* a-SiO<sub>2</sub> terminated by OSi(CH3)3 (2.1 nm⁻²) and OH (2.1 nm⁻²), C atom (in C2H4O; bonded to H, O and C, and to C of the surface) of reacted MeCHO (turned into C3H7O (with CH3 from the slab, on Si)), coverage 0.69 × 10¹⁴ cm⁻²: r2SCAN ΔSCF on r2SCAN+rVV10 geometries (remark: its lab check passed, but had no case like this; one small patch, and a learned potential made the glass; the surface is metastable, as it has a lower form; other products may be lower) BE(C 1s) relative to E<sub>vac</sub> of the surface prior to adsorption (single-line experimental calibration) 291.32 eV
* monoclinic ZrO<sub>2</sub>, Sr<sub>Zr</sub>–Nb<sub>Zr</sub> center, charge 0, spin 1/2, about C1 symmetry, nucleus: Zr with 7 O at 2.04 to 2.32 Å, 3.91 Å from the atom with the most spin: r2SCAN on HSE06 geometries (remark: this charge is never the stable one; the isotropic part is numerically unsure by about 3 MHz; the isotropic part lacks core polarization; in a test radical the isotropic part was over 25% off the all-electron value) ⁹¹Zr isotropic hyperfine coupling constant -5.72 MHz
* Zr–O bond cleavage in Zr(OH)<sub>3</sub>-OZr(OH)<sub>3</sub> (a cluster model of ZrO<sub>2</sub>) by HF<sub>2</sub>⁻ in aqueous solution, with 3 extra explicit water molecules and 1 M etchant, route where the new group first attaches to the metal: ωB97M-V/SMD//B3LYP-D4 (remark: this method missed its lab check; includes the metal's uptake of water; the metal may hold too few waters; forms with a further bridge, which can be much lower, were left out) relative free energy of the product complex (PC) at 25 °C, with the sum of the isolated reactants set to zero -136.6 kJ mol⁻¹
* •Si≡Si3 defect near the HfSiO<sub>4</sub>/Si(001) interface, 0.6 Å into the Si from interface 1, the upper (001) face of Si against HfSiO4, total charge 0, reaction: Si-H → bare Si + H on a nearby anion: r²SCAN (remark: one path at one site in one model; the end is hardly a minimum; only H's modes are counted; the same calculation in HSE06 missed its lab check) ΔZPE of the forward barrier for H -0.077 eV, zero-point energy contribution to the forward reaction barrier for deuterium -0.054 eV, zero-point correction to the reverse barrier with hydrogen -0.119 eV, ZPE(transition state) − ZPE(final state) for deuterium -0.084 eV, ZPE correction to the reaction energy (H) 0.042 eV, ZPE correction to ΔE<sub>rxn</sub> with D in place of H 0.030 eV
* clean Ru(0001), band of the antisymmetric W-F stretch of F bonded to Ru and W (one mode per cell) at the reacting site after the step WF5* → WF4* + F* (earlier: WF6 dissociates at its bond to F), A<sub>cell</sub> = 1.0 nm²: rev-vdW-DF2 (remark: not checked against measurements; the product may have lower forms) IR intensity per cell with the field normal to the surface 0.0 km/mol
* CdSe (P63mc), interstitial Na at the I2 stacking fault on (0001), charge +1: HSE06 on r2SCAN geometries (VASP) (remark: not checked against measurements; uncertain by about 0.01 eV from the potential step across the fault) minimum segregation energy over sites in the planar fault, for the side of the polar fault on which the defect has the lower energy, negative if bound to the fault 0.274 eV, dopant segregation energy at the most favorable site near the fault, taken from the side of the polar fault with the lower dopant energy, negative values meaning segregation is favored -0.001 eV
* C on Si's site near the interface of nitrided SiO2 on 4H-SiC(11-20), 2.3 Å into the 4H-SiC from interface 1: TASK (remark: one site in one model; shallow levels aren't counted) favoured charge state with the Fermi energy at the 4H-SiC VBM 0.00 e, q at E<sub>F</sub> = E<sub>CBM</sub> (4H-SiC) -1 e
* bare (0001) face of beta-Si<sub>3</sub>N<sub>4</sub>, F atom (in C4F5; bonded to C; F-C 1.36 Å) of reacted octafluorocyclobutane (split into C4F5 (on N and Si) and 3 × F (on Si)), coverage 0.67 × 10¹⁴ cm⁻²: r2SCAN+rVV10 (remark: the surface is metastable, as it has a lower form; other products may be lower) height h above the top non-H atom of the adsorbate-free slab 1.0 Å
* Nb substituting for one Co atom at a depth of 1.9 Å in Co/Si-terminated CoSi<sub>2</sub>(110), optimized geometry has Nb off its nominal site: RPBE on rescaled rev-vdW-DF2 geometries (remark: the same calculation in rev-vdW-DF2 missed its lab check on pure metals; reference state: metastable, as the impurity lies lower away from the site) E<sub>seg</sub> (vs. equivalent site 3.8 Å deep, negative when this site is preferred) -0.56 eV
* heavily doped InSb (F-43m) with 3.12% substitution of In by Be ([Be] = 4.5×10²⁰ cm⁻³), non-SOC calculation, ordered array of charge-neutral dopants, undoped r2SCAN+rVV10 cell parameters: HSE06 on r2SCAN geometries (remark: this method missed its lab check) calculated shift in band-gap energy when the undoped host is given as many holes, balanced by a uniform negative background charge -0.012 eV, optical bandgap increase of the undoped host with as many holes in a homogeneous neutralizing background 0.392 eV, optical effective mass of the undoped host with the same number of holes in a jellium background 0.369 m_e, unscreened plasma energy of the undoped host at the same hole concentration with a jellium background 1.30 eV
* ordered Hf<sub>0.5</sub>Zr<sub>0.5</sub>O<sub>2</sub> (Pc), Sr<sub>Hf</sub>–Sc<sub>Hf</sub> center, polar orthorhombic phase, Hf and Zr in alternate (001) planes, charge 0, spin 1/2, about C1 symmetry, nucleus: Sc with 7 O at 2.02 to 2.27 Å, part of the defect, 3.75 Å from the atom with the most spin: DD-PBE0 on HSE06 geometries (remark: a lower, rearranged state exists) net spin within the atom's Voronoi cell 0.000 electrons
* reaction Ir(CH2CHCHCH2)(Cp)* → Ir(cyclo[CCHCHCHCH])(CH2CHCHCH2)* + H* on Ir(111) precovered with 5.6 CO per nm², lateral cell area: 1.61 nm²: harmonic transition-state theory on optB88-vdW//rev-vdW-DF2 (remark: the same calculation in rev-vdW-DF2 missed its lab check on clean surfaces' barriers; the barrier may be too low, as DFT didn't follow the whole path; any barrier to entering the layer is left out; may be too fast, as any rise to the separated fragments isn't counted) log10 of the probability of reaction per impinging gas molecule at 300 °C, provided the layer does not block it 0.0